vdW-DF-cx gives Sn substituting for Bi in KBiO2 in C2/c (1 in 8) (remark: doubtful: it includes the strain energy of another functional's geometry) an energy of substitution of 0.1 eV.

PET-OMat-S (machine-learned potential) predicts that Cu5NiSe8 in F-43m has an incompressibility of 83 GPa.

HSE06 hybrid DFT predicts that the (110) surface of Y3ScAl4 in P4/mmm, #123 (12.4 Å film) has a WF of 3.5 eV.

DFT (PBEsol) predicts that the (100) surface of Co2NiAl5 in I4mm, #107 (4.0 Å film) has an E_surf of 1.7 J/m^2.